First-principles data

amorphous InGaZnO4 generated with a cooling rate of 3 K/ps, Ga atom (bonded to 5 O at 1.83 to 2.31 Å), defect-free, quenched sample 1 by DFT (r2SCAN) (remark: such values missed their lab check; a learned potential made the glass) => C_Q (e²qQ/h) of ⁷¹Ga 16.2 MHz, asymmetry parameter η of the electric field gradient tensor 0.80